Ir3Zn5 [#65] was studied in r2SCAN, where its shear modulus G equals 65 GPa and its elastic modulus (E) equals 175 GPa.

MnNi4Ga3 [P4/mmm] was studied in r2SCAN, where its shear modulus G equals 48 GPa and its elastic modulus (E) equals 131 GPa.

Within r2SCAN+rVV10, CuInSnS4 [#82] is found to have a shear modulus G of 21 GPa and an elastic modulus (E) of 53 GPa.

Y2InSn3 [#65] was studied in r2SCAN, where its shear modulus G equals 30 GPa and its elastic modulus (E) equals 77 GPa.

Sr2PdO3 [#71] was studied in r2SCAN+rVV10, where its shear modulus G equals 66 GPa and its elastic modulus (E) equals 165 GPa.

Within r2SCAN+rVV10, MgSnF6 [R-3] is found to have a shear modulus G of 34 GPa and an elastic modulus (E) of 74 GPa.

Within PBEsol, MgZr8 [#63] is found to have a shear modulus G of 35 GPa and an elastic modulus (E) of 93 GPa.

Within r2SCAN, KSr2ScSi2O8 [#164] is found to have a shear modulus G of 60 GPa and an elastic modulus (E) of 150 GPa.

Hg3ZnSe4 [#121] was studied in r2SCAN, where its shear modulus G equals 17 GPa and its elastic modulus (E) equals 45 GPa.

GdMnGe [P4/nmm] was studied in r2SCAN, where its shear modulus G equals 56 GPa and its elastic modulus (E) equals 135 GPa.

Li5Sn2Bi [#164] was studied in r2SCAN+rVV10, where its shear modulus G equals 13 GPa and its elastic modulus (E) equals 35 GPa.

Within r2SCAN, TiFeSi [Pnma] is found to have a shear modulus G of 98 GPa and an elastic modulus (E) of 245 GPa.